[PBEsol] AuSnBi (space group F-43m, #216): E_form = -0.09 eV atom⁻¹